First-principles data

Within MS1, a sheet of GeP (R-3m) (3 layers) is found to have an ionization potential of 5.16 eV.
The (010) surface of Hg2Zn3Se3Te2 (Cm) (4.2 Å film) was studied in DFT (PBEsol), where its ionization potential equals 5.43 eV.
Within vdW-DF2, a (101) slab of Zr<sub>2</sub>N<sub>2</sub>O (I4/mmm, #139) (11.3 Å film) is found to have an ionization potential of 5.34 eV.
Within DFT (PBEsol), a (11-20) slab of HgSbAs (P3m1, #156) (4.0 Å film) is found to have an ionization potential of 4.52 eV.
Within r²SCAN+D3(BJ), a (101) slab of CuCsF<sub>3</sub> (P4/mbm, #127) (6.7 Å film) is found to have an ionization potential of 6.03 eV.
Within HSE12, a (010) slab of Zn<sub>2</sub>Mg<sub>2</sub>S<sub>3</sub>Te (Cm, #8) (4.0 Å film) is found to have an ionization potential of 7.04 eV.
Substitutional Nb on the Re site in a sheet of ReZrS<sub>4</sub> (1 in 6) was studied in hybrid DFT (HSE06), where its ionization potential equals 5.93 eV.
A (11-20) slab of HgCd<sub>2</sub>MgTe<sub>4</sub> (P3m1, #156) (4.6 Å film) was studied in DFT (r2SCAN), where its ionization potential equals 5.79 eV.
A (110) slab of AlRbS<sub>2</sub> (Ama2, #40) (10.5 Å film) was studied in HSE12+SOC, where its ionization potential equals 6.32 eV.
Within DFT (r2SCAN), a (11-20) slab of SnPb<sub>2</sub>S<sub>2</sub>Te (P-3m1, #164) (4.3 Å film) is found to have an ionization potential of 4.94 eV.
The (010) surface of InAlS2 (Ima2) (18.0 Å film) was studied in DFT-LDA, where its ionization potential equals 5.17 eV.
A (110) slab of AgCs<sub>5</sub>Br<sub>4</sub> (I4/mmm, #139) (14.5 Å film) was studied in DFT (r2SCAN), where its ionization potential equals 3.64 eV.